DFT results

Task: estimate the r2SCAN result for GdInPt2Y (P4_2/mnm).
Answer: energy of formation -1.2 eV per atom